MgGaB2C2 [Pmm2], on the lattice of MgAlB2C2 by DFT-LDA → N(E) within ~0.2 eV of EF 0.175 states/eV per atom
ZrTi3O8 [P-4m2] by GFN1-xTB (tight binding) → theoretical minimum direct band gap 1.661 eV
In2B2AsSb3 [Imm2], at 0.5 GPa by GGA-PBE → atomic volume 23.6 Å³/atom
YSc2In2N5 [R-3m], +1% uniaxial strain along [1-100] by GGA-PBEsol → unit-cell edge length a 3.320 Å, c-axis lattice parameter 39.26 Å, mass density 6.403 g/cm3, mean nearest-neighbour distance 2.296 Å, shortest Y–neighbor distance in the first coordination shell 2.345 Å, largest Y–ligand distance in the first coordination shell 2.356 Å